O₃SZn₄ in I-42m, tetragonal by r2SCAN => E_f -1.4 eV atom⁻¹
B₃Ba₅BrO₉ in C222₁, orthorhombic by r2SCAN => E_f -3.0 eV atom⁻¹
O₈SnTi₃ in P2, monoclinic by r2SCAN => E_f -2.9 eV atom⁻¹
Ga2Ti5N3 in R-3m by r2SCAN => E_f -1.4 eV atom⁻¹